r2SCAN predicts that AcP3O9 in #20 has a n(Ac 6d) per atom summed over filled states of 1.0, a centre of gravity of the occupied Ac 6d states with respect to the top of the valence band of -3.52 eV, a n(Ac 5f) per atom summed over filled states of 0.4, a centre of gravity of the occupied Ac 5f states with respect to the top of the valence band of -2.62 eV, a n(P 3p) per atom summed over filled states of 1.1 and a centre of gravity of the occupied P 3p states with respect to the top of the valence band of -5.76 eV.

r2SCAN gives Ti4ZnC2Sb in #187 a n(Sb 5s) per atom summed over filled states of 1.6, an occupied Sb 5s band center relative to the Fermi level of -10.42 eV and a n(Sb 5p) per atom summed over filled states of 3.5.

r2SCAN predicts that BaMg2Sn2O7 in #139 has a n(O 2p) per atom summed over filled states of 5.2 and a centre of gravity of the occupied O 2p states with respect to the top of the valence band of -2.33 eV.

r2SCAN gives LaNi4Au8 in I4/mmm a n(La 5d) per atom summed over filled states of 2.2, an occupied La 5d band center relative to the Fermi level of -3.66 eV, a n(La 4f) per atom summed over filled states of 0.2, an occupied La 4f band center relative to the Fermi level of -2.66 eV, a n(Ni 3d) per atom summed over filled states of 8.9 and an occupied Ni 3d band center relative to the Fermi level of -1.30 eV.

r2SCAN predicts that La4AgGa12 in #229 has a n(La 5d) per atom summed over filled states of 2.4, an occupied La 5d band center relative to the Fermi level of -2.47 eV, a n(La 4f) per atom summed over filled states of 0.2, an occupied La 4f band center relative to the Fermi level of -1.41 eV, a n(Ag 4d) per atom summed over filled states of 9.7 and an occupied Ag 4d band center relative to the Fermi level of -5.11 eV.

r²SCAN+rVV10 predicts that CH2ClHgN5 in #14 has a n(H 1s) per atom summed over filled states of 0.5, a centre of gravity of the occupied H 1s states with respect to the top of the valence band of -7.75 eV, a n(Cl 3p) per atom summed over filled states of 5.7 and a centre of gravity of the occupied Cl 3p states with respect to the top of the valence band of -1.41 eV.

r2SCAN predicts that Nb2Co2Al in #127 has a n(Nb 4d) per atom summed over filled states of 4.4, an occupied Nb 4d band center relative to the Fermi level of -2.82 eV, a n(Co 3d) per atom summed over filled states of 7.8, an occupied Co 3d band center relative to the Fermi level of -2.38 eV, a n(Al 3p) per atom summed over filled states of 2.3 and an occupied Al 3p band center relative to the Fermi level of -3.30 eV.

r²SCAN+rVV10 predicts that K2PbHgBr6 in #146 has a n(K 3p) per atom summed over filled states of 6.0, a centre of gravity of the occupied K 3p states with respect to the top of the valence band of -12.56 eV, a n(Pb 6s) per atom summed over filled states of 2.0, a centre of gravity of the occupied Pb 6s states with respect to the top of the valence band of -6.65 eV, a n(Pb 6p) per atom summed over filled states of 1.4 and a n(Hg 5d) per atom summed over filled states of 10.

r²SCAN+rVV10 gives RbBi2Br7 in #2 a n(Rb 4p) per atom summed over filled states of 6.0, a centre of gravity of the occupied Rb 4p states with respect to the top of the valence band of -9.49 eV, a n(Bi 6s) per atom summed over filled states of 2.0, a centre of gravity of the occupied Bi 6s states with respect to the top of the valence band of -9.39 eV, a n(Bi 6p) per atom summed over filled states of 2.0 and a n(Br 4p) per atom summed over filled states of 5.4.

r²SCAN+rVV10 predicts that TlPdPaS3 in #63 has a n(Tl 6s) per atom summed over filled states of 1.9, a centre of gravity of the occupied Tl 6s states with respect to the top of the valence band of -4.80 eV, a n(Tl 6p) per atom summed over filled states of 0.9, a n(Pd 4d) per atom summed over filled states of 9.1, a centre of gravity of the occupied Pd 4d states with respect to the top of the valence band of -2.52 eV and a n(Pa 6d) per atom summed over filled states of 2.8.

r²SCAN+rVV10 gives C8H18Cl2Cu2S2 in #14 a n(Cl 3p) per atom summed over filled states of 5.7 and a centre of gravity of the occupied Cl 3p states with respect to the top of the valence band of -3.16 eV.

r²SCAN+U gives CuMnRuO6 in #15 a n(Cu 3d) per atom summed over filled states of 9.1, an occupied Cu 3d band center relative to the Fermi level of -3.92 eV, a n(Mn 3d) per atom summed over filled states of 4.8, an occupied Mn 3d band center relative to the Fermi level of -4.46 eV, a n(Ru 4d) per atom summed over filled states of 5.5 and an occupied Ru 4d band center relative to the Fermi level of -4.80 eV.